Simulation summary

r2SCAN meta-GGA run on CaBi2O5 (space group Pbca) finished: shortest Bi–O bond length = 2.03 Å, shortest Ca–O bond length = 2.27 Å
r2SCAN meta-GGA run on rhombohedral LiBa3RuO6 (space group R-3c) finished: shortest Ru–O bond length = 1.98 Å, shortest Li–O bond length = 2.31 Å, shortest Ba–O bond length = 2.65 Å
r2SCAN meta-GGA run on Cs2Ga3(As3O10)(AsO4)2 (space group C2/c) finished: shortest As–O bond length = 1.65 Å, shortest Ga–O bond length = 1.88 Å, shortest Cs–O bond length = 2.98 Å
r2SCAN+rVV10 run on Bi2ZnSe4 (space group C2/m) finished: shortest Zn–Se bond length = 2.42 Å, shortest Bi–Se bond length = 2.73 Å
r2SCAN meta-GGA run on triclinic Ca3Si3O8(OH)2 (space group P-1) finished: shortest H–O bond length = 0.98 Å, shortest Si–O bond length = 1.59 Å, shortest Ca–O bond length = 2.28 Å
r2SCAN meta-GGA run on Ti2Pt3Cu4 (space group C2/m) finished: shortest Ti–Pt bond length = 2.55 Å, smallest copper–copper separation d_min = 2.59 Å
r2SCAN meta-GGA run on monoclinic Y3Ge2Si2 (space group C2/m) finished: smallest silicon–silicon separation d_min = 2.40 Å, shortest Ge–Si bond length = 2.42 Å, shortest Y–Si bond length = 2.92 Å
r2SCAN meta-GGA run on rhombohedral Ca4MgZnGa2 (space group R-3m) finished: shortest Ca–Zn bond length = 3.07 Å, shortest Ca–Ga bond length = 3.13 Å, shortest Ca–Mg bond length = 3.26 Å
r2SCAN meta-GGA run on monoclinic PdPtZn (space group Pm) finished: shortest Pt–Zn bond length = 2.59 Å, shortest Pd–Zn bond length = 2.60 Å
r2SCAN meta-GGA run on orthorhombic LaPt3B (space group Imma) finished: shortest Pt–B bond length = 2.20 Å, shortest La–Pt bond length = 3.10 Å
r2SCAN meta-GGA run on orthorhombic W6Mo2Cr (space group Fmmm) finished: shortest W–Cr bond length = 2.69 Å, shortest W–Mo bond length = 2.69 Å
r2SCAN meta-GGA run on monoclinic CaAl2TiO6 (space group C2/c) finished: shortest Al–O bond length = 1.79 Å, shortest Ti–O bond length = 1.82 Å, shortest Ca–O bond length = 2.37 Å
r2SCAN meta-GGA run on Ca3Au4Ge2 (space group C2/m) finished: shortest Au–Ge bond length = 2.57 Å, shortest Ca–Au bond length = 3.08 Å
r2SCAN meta-GGA run on Na3CrNp2N6 (space group C2/m) finished: shortest Cr–N bond length = 2.15 Å, shortest Np–N bond length = 2.16 Å, shortest Na–N bond length = 2.53 Å
r2SCAN meta-GGA run on Mg3AuIn (space group C2/m) finished: shortest Mg–Au bond length = 2.69 Å, shortest Au–In bond length = 2.89 Å
r2SCAN meta-GGA run on tetragonal LaFeP2 (space group P4/nmm) finished: shortest Fe–P bond length = 2.31 Å, smallest phosphorus–phosphorus separation d_min = 2.69 Å, shortest La–P bond length = 3.03 Å
r2SCAN meta-GGA run on Nb2PdAu (space group Cmmm) finished: smallest niobium–niobium separation d_min = 2.81 Å, shortest Pd–Au bond length = 2.81 Å
r2SCAN+rVV10 run on orthorhombic CrSAt (space group Pmmn) finished: shortest Cr–S bond length = 2.39 Å, shortest Cr–At bond length = 2.80 Å
r2SCAN meta-GGA run on tetragonal Ba3Rh2O7 (space group I4/mmm) finished: shortest Rh–O bond length = 2.00 Å, shortest Ba–O bond length = 2.70 Å
r2SCAN meta-GGA run on Ti2CuAl (space group P4/mmm) finished: shortest Cu–Al bond length = 2.74 Å, smallest titanium–titanium separation d_min = 2.74 Å
r2SCAN+rVV10 run on C7H6O4S (space group P21/c) finished: shortest H–O bond length = 1.02 Å, shortest C–H bond length = 1.08 Å, shortest C–O bond length = 1.21 Å, smallest carbon–carbon separation d_min = 1.38 Å, shortest C–S bond length = 1.71 Å
r2SCAN meta-GGA run on YCo2GeB (space group I4mm) finished: shortest Co–B bond length = 2.04 Å, shortest Co–Ge bond length = 2.30 Å, shortest Y–Co bond length = 2.86 Å
r2SCAN+U run on Rb3PbNp2O9 (space group P-3m1) finished: shortest Np–O bond length = 2.02 Å, shortest Pb–O bond length = 2.31 Å, shortest Rb–O bond length = 3.03 Å
r2SCAN meta-GGA run on monoclinic HfNbPt4 (space group C2/m) finished: shortest Nb–Pt bond length = 2.75 Å, smallest platinum–platinum separation d_min = 2.75 Å, shortest Hf–Pt bond length = 2.81 Å